Calculated properties

BEEF-vdW run on Ag₂Zn₇ [P3̄1m, No. 162], neutral Hᵢ center, Zn-rich limit, 27-atom supercell (remark: doubtful: it includes the strain energy of another functional's geometry) finished: energy of formation = 1.37 eV
rVV10 run on VMo2TaS8 [P3m1], neutral S vacancy (site 6 of 8), 36-atom cell finished: N(E) within ~0.4 eV of EF = 0.322 states/eV per atom, largest single-site spin moment (m_max) = 0.803 Bohr magnetons
MS0 run on La₂Pt₂GaGe₅ [Amm2, No. 38] (remark: doubtful: it includes the strain energy of another functional's geometry) finished: ΔH_mix relative to LaPtGa₃ (I4mm) and LaPtGe₃ (I4mm) = -10.80 meV atom⁻¹
DFT-HSE06 run on ordered Mg₁.₅Zn₀.₅VO₄ [R3̄m, No. 166] finished: largest single-site spin moment (m_max) = 1.096 Bohr magnetons